DFT results

TiCoPt2Al2 [Amm2, #38], substitutional Ta on the Ti site (Ta_Ti), on 1 of 6 sublattice sites / DFT (PBE) (remark: doubtful) / net spin magnetisation per cell: 2.037 μB
(11-20) HfWN2 surface [P-6m2, #187], t_film = 7.3 Å / DFT (PBEsol) / γ_surf: 1.21 J m⁻²